| Compound | Space group | System | Theory | Remark | Result |
|---|---|---|---|---|---|
| As1 Be1 Na1 | No. 129 | - | r2SCAN | - | average ε∞ 7.303; orientationally averaged refractive index in the long-wavelength limit 2.702 |
| Mg2 O6 Sr1 W1 | No. 12 | - | rev-vdW-DF2 | - | hole eff. mass (directional harmonic avg.) 1.728 m0 |
| Ca2 O6 Os1 | No. 147 | - | PBEsol | doubtful | hole eff. mass (directional harmonic avg.) 2.271 m0 |
| Mn1 Te2 | No. 164 | - | PBEsol+DMFT | - | max. long-lived d moment (PM state) 3.323 Bohr magnetons; instantaneous d-shell moment (maximum over sites) 3.518 Bohr magnetons |
| Fe3 Ti2 Y1 | No. 123 | - | PBEsol | - | elastic tensor component C33 284.2 GPa; elastic tensor component C44 44.36 GPa; VRH Poisson's ratio 0.322; longitudinal sound speed in the polycrystalline material 5.924 km/s; polycrystalline transverse sound velocity 3.034 km/s; Debye temperature derived from elastic moduli 420.1 K |
| Ni1 Se1 Te1 | No. 31 | lattice parameters set to PdTeSe values | PBEsol | - | resistivity ρ at 300 K 50.6 micro-ohm cm |
| Zr2VC3 | P4/mmm | - | r2SCAN | - | formation energy from the elements -0.73 eV atom⁻¹ |
| Hf2 N4 Ru1 Ti1 | No. 10 | - | r2SCAN+SOC | - | density of electronic states g(E) within roughly 0.2 eV on either side of the Fermi level 0.659 states/eV per atom |